Calculated properties

1. an O vacancy near the interface of amorphous SiO2 on amorphous InGaZnO4, 4.3 Å into the amorphous InGaZnO4 from interface 2, at a site bonded to 4 Zn: TASK (remark: one site in one model; a metastable level in HSE06; includes a wider rearrangement of the stack; the same calculation in HSE06 missed its lab check) transition level above valence band of amorphous InGaZnO4 (+1/0) 1.46 eV
2. amorphous Si₃N₄ surface with 4.3 NH₂ nm⁻² and 4.3 NH nm⁻², reaction [C2H3O2]* + HfCp2Me2 → Me* + [C2H3O2]Hf(C5H5)2Me (HfCp2Me2 = bis(cyclopentadienyl)dimethylhafnium) at a full inhibitor layer of acetic acid (bound by AcOH + NH2* → C2H3O2* + NH3; 4.3 per nm²), cell footprint 1.16 nm², gas pressure set to 10 Pa: transition-state theory on ωB97M-V//r²SCAN+rVV10 (remark: not checked against measurements; from a constrained structure, not a true saddle; its edge-sharing tetrahedra may be unusually reactive; one patch of a glass that a learned potential made; other bonds change too; the slab has a lower form; the true top may be higher; with estimated vibrations) log10 of the net rate per site in s⁻¹, ignoring competing reactions (150 °C) -23.5, log10 of the net rate per site in s⁻¹, ignoring competing reactions (250 °C) -19.6, log10 of the net rate per site in s⁻¹, ignoring competing reactions (350 °C) -16.9
3. clean Ir(111) single-crystal surface, ordered monolayer of the thiol C18H38S (R-SH → RS* + ½ H2, R = octadecyl), grafting density 5.24 molecules/nm², 1 per simulation cell: rev-vdW-DF2 (remark: this kind of calculation missed its lab check; such tilts were far too large) tilt of the tails from the surface normal 9 degrees
4. Cu substituting for Si at the Σ5 (210)[001] symmetric tilt grain boundary in diamond-cubic Si, substituting for Si on the boundary plane, charge 0, one solute atom per 0.99 nm²: r2SCAN (remark: not checked against measurements) segregation energy from a substitutional site in bulk Si (negative if bound) -0.44 eV
5. gas-phase reaction P(tBu)3 → P(tBu)2 + tBu: PBE0-D3(BJ) bond dissociation enthalpy at 298 K 205.6 kJ/mol, reaction entropy at 298 K and 1 bar 238 J/(mol K)
6. (001) facet of SnF₄, ligand transfer F* + Al(CH3)3 → CH3* + AlF(CH3)2, which hands CH3 to a top Sn atom (originally bonded to 6 F), periodic surface cell, 1.65 nm² in area: rev-vdW-DF2//r²SCAN+rVV10 (remark: not checked against measurements; its electronic state is in doubt) adsorption energy before reaction (negative if bound) -0.67 eV
7. molybdenum cluster (n = 6) on a bare NiAl(110) substrate, most stable of the structures adsorbed flat: r²SCAN+rVV10 shortest Mo-Mo distance within the cluster 2.19 Å, shortest distance to a surface Ni atom 2.52 Å, net Bader charge on the cluster -1.00 e, net Hirshfeld spin moment on the cluster 1.1 μB, adhesion energy against the free cluster frozen in this shape (positive if bound) 13.38 eV
8. interstitial O at the (101) twin boundary of C54-TiSi₂, 2.49 nm⁻² solute, setting a < b < c: LAK + Landauer transport (remark: the same calculation in r2SCAN missed its lab check on pure metals' clean boundaries; may not be converged) specific resistance added to the clean boundary's 0.335 fΩ m², specific resistance 1.30 fΩ m², mean electron reflection probability 45.7 %, Landauer conductance per area 0.3514 ×10¹⁵ S/m²
9. pseudomorphic Cu on clean TiN(100): RPBE (remark: the same calculation in r2SCAN+rVV10 missed its lab check on wetting) energy per atom to add monolayer 1 from the unstrained bulk metal (negative if it wets) 0.95 eV, energy per atom to add monolayer 2 from the unstrained bulk metal -0.18 eV, energy per atom to add monolayer 3 from the unstrained bulk metal 0.03 eV, change in surface energy from the first monolayer, against the bulk metal 1.70 J/m², binding energy per atom of the first monolayer against free atoms (positive if bound) 2.09 eV
10. reaction H₂O₂ + SiBr(SiH₃)₃ → HBr + Si(OOH)(SiH₃)₃ in aqueous solution, undissociated solutes at 1 mol L⁻¹ in pure water, no explicit solvent molecules: ωB97M-V/C-PCM//B3LYP-D4 (remark: checked against only a few measurements) Gibbs energy of reaction at 25 °C 33.6 kJ/mol
11. the gas-phase dissociative electron attachment e⁻ + PH2(NHMe) → PH(NHMe)⁻ + H: ωB97M-V//ωB97X-D3(BJ) (remark: not checked against measurements) thermochemical threshold energy at 0 K 2.55 eV
12. Si-Cl bond cleavage in SiH(SiH₃)₂-Cl (cluster model of halogen-etched Si) by aqueous HF₂⁻, microsolvated by 3 extra waters, 1 mol/L etchant, associative route: ωB97M-V/SMD//B3LYP-D4 (remark: this method missed its lab check; no saddle was found, so a constrained structure stands in for it) electronic energy of the first transition state relative to the separated reactants (Si-F forms and H transfer) -25.9 kJ/mol, electronic energy of the second transition state relative to the separated reactants (Si-Cl breaks) -29.1 kJ/mol